Simulation summary

Q: What does hybrid DFT (HSE06) give for rhombohedral Sc4Pd3In [R-3m, #166]?
A: The D(E) averaged from about 0.2 eV below to about 0.2 eV above E_F is 0.470 states/eV per atom, the isotropic shear modulus μ (Hill approximation) is 39.89 GPa, the Young's modulus E in the Hill approximation is 106.1 GPa, the elastic stiffness coefficient c11 is 157.9 GPa, the elastic stiffness coefficient c12 is 85.71 GPa and the elastic stiffness coefficient c13 is 70.36 GPa.

Task: estimate the DFT (r2SCAN) result for Nb11Ta [Cmmm] (at 3 GPa).
Answer: calculated band-gap energy 0.00 eV

Task: estimate the r2SCAN+rVV10 result for MoNbSe2Te2 [P3m1].
Answer: D(E) averaged from about 0.2 eV below to about 0.2 eV above E_F 0.536 states/eV per atom

Task: estimate the DFT-PBEsol result for orthorhombic ScCuGa2 [Cmcm, #63].
Answer: lowest Γ-point phonon frequency excluding acoustic modes (imaginary reported as negative) 83.28 cm⁻¹

Task: estimate the PET-MAD-S 1.6 (machine-learned potential) result for rhombohedral Zr2V2C3N [R-3m, #166].
Answer: E_form -1.03 eV per atom

Task: estimate the mBEEF result for tetragonal Pb2SnZnTe4 [P4/mmm, #123].
Answer: D(E) averaged from about 0.2 eV below to about 0.2 eV above E_F 0.162 states/eV per atom

Task: estimate the DFT (r2SCAN) result for CuRhNi2Al2 [Amm2].
Answer: D(E) averaged from about 0.2 eV below to about 0.2 eV above E_F 0.459 states/eV per atom

Q: What does DFT (r2SCAN) give for hexagonal Sr2Zn3Al [P-6m2, #187] ((11-20)-plane biaxial strain: -2%)?
A: The D(E) averaged from about 0.2 eV below to about 0.2 eV above E_F is 0.604 states/eV per atom.